compound  symmetry  case  method  remark  result
CuAl2  I4/mcm  La on Al's site  RPBE on r²SCAN geometries  not checked against measurements  heat of solution of lanthanum (references: bulk La and bulk Al) -0.10 eV
OsAl  Pm-3m  Br trapped at a vacancy of Al, Br next to 8 Os and 6 Al, including the vacancy's formation, Br taken from Br2 gas, removed Al referred to the pure element  r²SCAN  not checked against measurements  solution energy without ZPE correction 5.62 eV; heat of solution with zero-point correction 5.63 eV
cubic Au-Al compound AuAl2  Fm-3m  Ag dopant on an Au site, rich limits set by the pure elements or spontaneous vacancies, ignoring other compounds  r²SCAN  not checked against measurements  defect formation energy of dissolved Ag, Au-rich chemical potentials, bulk Ag reference 1.48 eV; defect formation energy of dissolved Ag, Al-rich chemical potentials, bulk Ag reference 0.03 eV
tetragonal Nb-Al compound NbAl3  I4/mmm  interstitial Cl atom, most stable site, Cl taken from HCl with release of H2  RPBE on rescaled r²SCAN geometries  not checked against measurements  solution energy without ZPE correction 6.06 eV; zero-point-corrected dissolution energy (zero-point term from r²SCAN) 6.07 eV
cubic zirconium nitride (ZrN)  Fm-3m  interstitial P atom, most stable site, P takes a site of N and pushes that atom out, P next to 1 N, host N displaced off the lattice sites, P taken from P2 gas  r²SCAN+rVV10 on rescaled r²SCAN geometries  not checked against measurements  solution energy without ZPE correction 4.62 eV; zero-point-corrected dissolution energy (zero-point term from r²SCAN) 4.68 eV
an extra Co atom in silicon-rich hydrogenated amorphous silicon nitride (SiN:H) with 13% H  -  charge +1, Fermi level at mid-gap, mean over cells' lowest sites  HSE06 on r²SCAN geometries  not checked against measurements; the glass is a bond-switching model; the glass settled further in some cells; this method may prefer other sites  insertion energy relative to an isolated Co atom -2.11 eV
Au atom inserted into amorphous W36Si14N50  -  relaxed from the largest voids, mean over sites  r²SCAN  not checked against measurements; a learned potential made the glass; the glass settled further at some sites  solution energy with respect to elemental bulk Au 1.23 eV
trigonal tungsten carbide (W2C)  P-31m  Fe dopant on a C site, the lowest of the inequivalent sites  RPBE on r²SCAN geometries  not checked against measurements  defect formation energy of dissolved Fe, carbon chemical potential from diamond, Fe from its bulk 3.44 eV
NbSi2  P6222  Hf on Si's site, rich limits set by the pure elements or spontaneous vacancies, ignoring other compounds  PBEsol on r²SCAN geometries  not checked against measurements  defect formation energy of dissolved Hf, Nb-rich chemical potentials, bulk Hf reference 0.88 eV; defect formation energy of dissolved Hf, Si-rich chemical potentials, bulk Hf reference 1.87 eV
Pt interstitial in hydrogenated amorphous silicon carbonitride (a-SiCN:H, 39 at.% H)  -  charge +3, Fermi level at mid-gap, mean over cells' lowest sites  HSE06 on r²SCAN geometries  not checked against measurements; the glass is a bond-switching model; charge or spin leaves the guest in some cells; the glass settled further in some cells  insertion energy relative to an isolated Pt atom 1.68 eV
Ca atom inserted into amorphous HfO2  -  charge +2, Fermi level at mid-gap, mean over cells' lowest sites  HSE06 on r²SCAN geometries  not checked against measurements; a learned potential made the glass  insertion energy relative to an isolated Ca atom -5.86 eV
interstitial Sc atom in organosilicate glass (SiCOH) with CH3:Si = 1:1  -  charge 0, mean over cells' lowest sites  DD-PBE0 on r²SCAN geometries  not checked against measurements; the glass is a bond-switching model  insertion energy relative to an isolated Sc atom -1.81 eV